compound & space group & theory & shear modulus [GPa] & E-modulus [GPa] \\
\hline
CdAu₂SiSe₂S₂ & C2 & r2SCAN+rVV10 & 13 & 36 \\